DFT results

## ZrCd (P4/nmm), r2SCAN structure
LAK + Boltzmann transport with a constant mean free path results
remark: the same calculation in r2SCAN missed its lab check
apparent carrier density from the size of the mean Hall coefficient at 295 K: 2.34 ×10²² cm⁻³
Hall mobility at 295 K per nm of mean free path: 1.98 cm²/(V s)

## hydroxylated monoclinic HfO2(-111), with 2.3 terminal OH and 2.3 bridging OH per nm², N atom (bonded to 2 C and Hf) of intact adsorbed Hf(NEtMe)4, coverage 0.76 per nm²
PBEsol ΔSCF on r²SCAN+rVV10 geometries results
remark: its lab check passed, but had no case like this
core-level N 1s binding energy (from the vacuum level of the adsorbate-free surface, calibrated to one measured line): 402.51 eV